formula & symmetry & theory & remark & energy of mixing from HfSnS4 and HfSnTe4 in the C2/m structure [meV/atom] \\
\hline
triclinic Sn2Hf2Te3S5 & P1 & HSE12s & doubtful: it includes the strain energy of another functional's geometry & 7.706 \\